r2SCAN+rVV10 predicts that the reaction 2 PC4H10O3* → PC4H10O2* + PC4H9O3* + HO* at a full inhibitor layer of butylphosphonic acid (bound by BuPO3H2 → PC4H10O3* + ½ H2; 5.6 per nm²) on bare TiN(100) slab (cell footprint 1.78 nm²) has a transition-state Bader charge of the reacting Ti atom of 1.97 e, a transition-state Bader charge of the reacting P atom of 2.38 e and a transition-state Bader charge of the reacting O atom of -1.13 e.